Computed values

At the HSE06 level, Hf substituting for Y in Sr2YSbO6 in R-3 (25% Hf) shows a theoretical largest gap near EF of 5.074 eV and a theoretical HOMO-LUMO energy gap ΔEHL of 0.000 eV.
At the PBEsol level, the (010) face of monoclinic ordered Cs0.4Li0.6I in C2/m (7.0 Å thick layer) shows a theoretical energy band gap of 3.56 eV.
According to HSE06, the (110) face of tetragonal Zn3CuHf4 in P4/mmm (9.1 Å thick layer) has a theoretical energy band gap of 0.00 eV.
At the PET-MAD-S 1.6 (machine-learned potential) level, the (010) surface of TlCNS in Pbcm (6.7 Å film) shows a surface energy per unit area of 0.17 J/m².
At the SevenNet-0 (machine-learned potential) level, CaLa2RhS2O4 in P-1 shows an average volume per atom of 17.2 A^3/atom.
At the PBEsol level, the (11-20) surface of MgPb3S2Se2 in R3m (8.2 Å film) shows a theoretical smallest direct gap of 1.507 eV.
According to PET-OMat-S (machine-learned potential), orthorhombic Ni4PtPdB2 in Amm2 has a modulus of rigidity (Hill average) of 55.63 GPa, a modulus of elasticity (Hill average) of 153.4 GPa, a maximum zone-centre vibrational frequency of the computational cell of 547.5 cm⁻¹, a formation energy referenced to the Cmcm phases of PtNi2B and PdNi2B of -1.200 meV per atom, a Hill-averaged Poisson ratio of 0.379 and a longitudinal wave velocity of the polycrystalline aggregate of 5.112 km/s.
At the PBEsol level, a Li-for-Zn substitution (LiZn) (6-fold site) in hexagonal Zn4NiY in P-6m2 (1-in-24 replacement) shows a ΔE_sub of 0.28 eV.
When undoped WK3O3F3 (phase not stated) is measured, the band gap is 4.3 eV (single crystal, inter-band transition energy). At the r2SCAN level, a N-for-O substitution (NO) in rhombohedral WK3O3F3 in R3 (1-in-9 replacement) shows a theoretical largest gap near EF of 2.776 eV and a theoretical HOMO-LUMO energy gap ΔEHL of 1.134 eV.
According to HSE06, an Al-for-Ga substitution (AlGa) in tetragonal GaReSi in P4/nmm (1-in-16 replacement) has a theoretical largest gap near EF of 0.723 eV and a theoretical HOMO-LUMO energy gap ΔEHL of 0.723 eV.
According to r2SCAN, a neutral native Sc interstitial (Sc_i) in monoclinic In2Sc3Y3N8 in Pm (32-atom supercell, referenced to the pure elements) (remark: doubtful) has a formation energy E_f of 5.08 eV.
According to r2SCAN+rVV10, the (010) surface of HfCrSi in Pnma (6.8 Å film) has a work function Φ of 4.14 eV.